Calculated properties

Formula	Case	Functional	Remark	Energy referenced to the wurtzite polymorph [meV per formula unit]
strontium and titanium co-doped zinc blende GaN, 12.5 at.% Sr and 12.5 at.% Ti on the cation sublattice	unstressed, disorder represented by a single Ga36Sr6Ti6N48 quasirandom cell	DFT (LDA)	not checked against measurements; sensitive to the k-mesh or electronic state	20.0